r2SCAN+rVV10 run on pyrite-type MnSe₂ finished: magnetic moment = 0.00 μB per atom [lab value: MnSe2 (P-3m1): saturation moment per atom 1.3 μB (monolayer, film, approximate, MBE-grown on GaSe-seeded GaAs)]
DFT (r2SCAN) run on CuCdSi₃As₅ [P1] finished: magnetic moment = 0.00 μB per atom
DFT (PBE) run on scheelite-type NaIO₄ [I4₁/a] finished: magnetic moment = 0.00 μB per atom
r2SCAN+rVV10 run on Ca₃InSb₃ [Pnma] finished: magnetic moment = 0.00 μB per atom
r2SCAN+U run on LiNiVF₇ [C2] finished: magnetic moment = 0.00 μB per atom
r2SCAN+D4 run on IrCuH8 [I-4] finished: magnetic moment = 0.00 μB per atom
DFT (r2SCAN) run on CsTaCl₆ [P312] finished: magnetic moment = 0.00 μB per atom
r2SCAN+rVV10 run on Na₂Si(BO₃)₂ [R-3] finished: magnetic moment = 0.00 μB per atom